{"formula": "tetragonal SnPt12Y3", "sg": "P4/mmm", "xc": "r2SCAN", "R at λ = 450 nm [%]": 65, "R at λ = 550 nm [%]": 57, "R at λ = 633 nm [%]": 52, "R at λ = 650 nm [%]": 52}
{"formula": "monoclinic Ti2SrF10", "sg": "C2/c", "xc": "r2SCAN", "linear pressure coefficient of E_g [meV/GPa]": 43.2, "calculated dE_g/d ln V [eV]": -2.35, "calculated direct-gap volume deformation potential a_V [eV]": -2.55, "bulk modulus [GPa]": 54.4}
{"formula": "monoclinic PbLi2SiSeS3", "sg": "Cm", "xc": "r2SCAN", "DOS effective mass m_d* of the conduction band [m_0]": 2.3, "effective DOS N_c (T = 300 K) [cm^-3]": 8.9e+19, "energy distance from the lowest conduction band to the next [eV]": 0.44, "hole effective mass [m_0]": 0.58, "hole density-of-states effective mass [m_0]": 2.0, "valence-band effective DOS at 300 K [cm^-3]": 7.1e+19}
{"formula": "Ac2TeS2", "sg": "P-3m1", "xc": "r2SCAN+rVV10", "CBM effective mass [m_0]": 0.61}
{"formula": "BaFe3(CO3)4", "sg": "R3", "xc": "r2SCAN+U", "zz component of the Ba electric-field-gradient tensor in its principal axis system [×10²¹ V/m²]": -7.54, "electric field gradient asymmetry η at the barium nucleus": 0.00, "absolute value of the nuclear quadrupole coupling constant of barium [MHz]": 43.0, "highest nuclear quadrupole resonance frequency of barium [MHz]": 21.5, "zz component of the Fe electric-field-gradient tensor in its principal axis system [×10²¹ V/m²]": 20.3, "electric field gradient asymmetry η at the iron nucleus": 0.04}
{"formula": "orthorhombic Ga3Ru2La", "sg": "Cmcm", "xc": "r2SCAN", "resistivity × MFP, worst axis [×10⁻¹⁶ Ω m²]": 22.9}
{"formula": "hexagonal Al3Pd2Sc3", "sg": "P-62m", "xc": "r2SCAN", "absorption cross section per unit volume of a small sphere in water from 400 to 700 nm [μm²/μm³]": 18, "absorption cross section per unit volume of a small sphere in water from 700 to 1350 nm [μm²/μm³]": 4.5}
{"formula": "rhombohedral Re2YBa4O12", "sg": "R-3m", "xc": "r2SCAN", "zz component of the Y electric-field-gradient tensor in its principal axis system [×10²¹ V/m²]": -0.21, "electric field gradient asymmetry η at the yttrium nucleus": 0.00, "zz component of the Re electric-field-gradient tensor in its principal axis system [×10²¹ V/m²]": 3.62, "electric field gradient asymmetry η at the rhenium nucleus": 0.00, "absolute value of the nuclear quadrupole coupling constant of rhenium [MHz]": 170, "highest nuclear quadrupole resonance frequency of rhenium [MHz]": 51.0}
{"formula": "monoclinic AuBa3Si2", "sg": "P21/c", "xc": "r2SCAN", "g(E_F) [per eV per atom]": 0.49}
{"formula": "tetragonal PrNaO2", "sg": "I41/amd", "xc": "HSE06", "remark": "4f levels left out", "calculated minimum direct energy gap [eV]": 4.78}
{"formula": "trigonal HgLi2Rb3F9", "sg": "P-3m1", "xc": "HSE06", "calculated electronic band gap [eV]": 1.48}
{"formula": "rhombohedral UPa3Li3Se8", "sg": "R-3m", "xc": "r2SCAN", "mean atoms-in-molecules (AIM) basin volume for Li [Å³]": 4.1, "mean atoms-in-molecules (AIM) basin volume for Pa [Å³]": 22.2, "mean atoms-in-molecules (AIM) basin volume for U [Å³]": 21.5, "mean atoms-in-molecules (AIM) basin volume for Se [Å³]": 35.3}